DFT results

Crystal & Case & Functional & Remark & Energy gained on binding H from an interstitial site 7.0 Å deep in the Si (positive if bound), with E$_{F}$ at the Si valence-band maximum [eV] & Hydrogen binding energy relative to its interstitial position 7.0 Å into the silicon (Fermi energy at the centre of the Si band gap, positive if favourable) [eV] & Binding energy relative to interstitial H at a depth of 7.0 Å in the Si (positive if bound) with the Fermi level at the Si conduction band minimum [eV] \\
\hline
Si dangling bond (backed by two O and one Si) with added H near the interface of SiO2 on Si(001) (model 2) & 0.9 Å into the a-SiO$_{2}$ from interface 1 & r2SCAN meta-GGA & one site in one model; the defect moves or rebonds away from this site; a lower structure may be missing; the same calculation in HSE06 missed its lab check & 0.92 & 1.68 & 2.01 \\